Computed values

According to DFT-HSE06, TaFeCoBe in F-43m, No. 216 has a calculated least direct gap of 1.19 eV.

At the DFT-HSE06 level, Cs4ZnBeSn2Te8 in P42/nnm, No. 134 shows a calculated band gap of 1.2 eV.

At the DD-r2SCANH with spin-orbit coupling level, β-selenious anhydride in Pmc21, No. 26 shows a calculated band gap of 6.2 eV.

At the DFT-r2SCAN level, ZnSc9N10 in P-3m1 shows a formation energy of -1.9 eV/atom.

At the r2SCAN+rVV10 level, RhB in F-43m shows a net magnetic moment of 0.0 μB/atom.

According to DFT-PBEsol, Zn2SiO4 in R-3 has a formation energy of -2.1 eV/atom. In the lab, it shows a formation enthalpy of -1636.7 kJ/mol (298 K).

At the DFT-r2SCAN level, NiGe2 (nickel digermanide) in Pnnm, No. 58 shows a volume of 15 Å³/atom.

According to DFT-PBEsol, InGa3Al2 in P4/mmm has a net magnetic moment of 0.0 μB/atom.

At the r2SCAN+rVV10 level, Sc4Sb3Te in Cmmm shows a net magnetic moment of 0.0 μB/atom.

According to r2SCAN+rVV10, RbAu3SnSi2Te6 in P3, No. 143 has a formation energy of -0.2 eV/atom.

At the r2SCAN with independent particles and HSE06's gap level, Cs3MgTiBr9 in P6322 shows a Abbe number of 7.6, a spread of the onset of absorption between polarisations of 0.02 eV, an electronic permittivity by independent particles of 3.59, a limiting solar efficiency of a film 500 nm thick of 5.0 % and an absorption coefficient at 589 nm of 0.00 per μm.

According to DFT-HSE06, RaTe (radium telluride) in Fm-3m, No. 225 has a calculated least direct gap of 2.80 eV.